{"compound": "Cl substituting for Si at the Σ5 (210)[001] symmetric tilt grain boundary in fluorite NiSi₂", "system": "replacing silicon 0.9 Å from the grain-boundary plane, one solute atom for every 1.30 nm²", "method": "r2SCAN meta-GGA", "remark": "not checked against measurements", "E_seg relative to a substitutional site in bulk NiSi₂ (negative if bound) [eV]": -2.02}